Computed values

AlB5N6 (P3m1) / TPSS / calculated E$_{g}$^dir: 4.915 eV
NiPt$_{6}$Fe (No. 123), +2% equibiaxial strain in (001) / EAM (force field) / strain energy: 8.187 meV atom⁻¹ / mean biaxial stress (tension positive): 4.538 GPa
Sn$_{3}$Pd$_{4}$Hf (No. 166) / r²SCAN / calculated band gap: 0.00 eV
Cs2AgBiBr6 (Fm-3m) / SCAN / orientationally averaged effective hole mass (harmonic average): 0.364 mₑ
NbBiCa$_{2}$O$_{6}$ (No. 12), uniaxial strain ε = -1% along [010] / PBEsol / orientationally averaged effective hole mass (harmonic average): 0.529 mₑ / strain energy: 0.746 meV atom⁻¹ / uniaxial stress (tension positive): -1.532 GPa
Au$_{4}$PtCr$_{3}$ (No. 10), uniaxial strain ε = -1.2% along [100] / PBEsol / volume per atom: 15.4 Å³ per atom
Hg$_{2}$CdMgSe$_{4}$ (No. 2), -2.4% equibiaxial strain in (010) / HSE06 / calculated band gap: 1.98 eV
YLaP$_{2}$ (No. 166) / MACE-MPA-0 (machine-learned potential) / Voigt–Reuss–Hill shear modulus: 52.49 GPa / modulus of elasticity (Hill average): 128.3 GPa / elastic constant C$_{11}$: 140.6 GPa / elastic constant C$_{12}$: 38.13 GPa / elastic constant C$_{13}$: 48.14 GPa / elastic constant C$_{33}$: 142.6 GPa